Compound, Symmetry, Method, Result
Au1 K1 Tl1, Pnma, r2SCAN, total magnetic moment per atom 0.0 Bohr magnetons per atom
S2 Sc2 Se1, Immm, r2SCAN, modulus of rigidity 38 GPa; Young's modulus 94 GPa
Hf1 Ir2 Si1, Cmcm, r2SCAN, total magnetic moment per atom 0.0 Bohr magnetons per atom
Au2 Ge1 Se4 Sr1, I222, r2SCAN+rVV10, density ρ 6.84 g/cc; energy above the convex hull of competing phases 33 meV/atom; cohesive energy Ec 3.76 eV per atom